{"formula": "reaction PtO(Cp)* → Pt(Cp)* + O* on Pt(111)", "xc": "harmonic transition-state theory on RPBE//rev-vdW-DF2", "remark": "an adsorbate's ring lies on the surface, and has nearly left its metal", "log10(k1/s⁻¹), forward step, T = 200 °C": 11.0, "log10(k1/s⁻¹), forward step, T = 300 °C": 11.5, "log10(k1/s⁻¹), forward step, T = 400 °C": 11.8}
{"formula": "migration of atomic fluorine into the Al-terminated (001) face of θ-phase CuAl2", "case": "the most weakly bound atom of an adsorbed layer of 9.6 F atoms/nm² (7 per cell), with the others left on the surface, from its most stable site on the surface to that up to 2.15 Å deep", "xc": "r2SCAN+rVV10 + harmonic transition-state theory on rescaled rev-vdW-DF2 geometries and vibrations", "remark": "not checked against measurements; the layer reconstructs the surface, and other reconstructions may be lower; a whole plane shifted sideways, so it may depend on the slab's size; the saddle leads to a state with a displaced host atom", "log10 of the rate coefficient in 1/s at 200 °C": -3.6, "log10 of the rate coefficient in 1/s at 300 °C": -0.7, "log10 of the rate coefficient in 1/s at 400 °C": 1.3}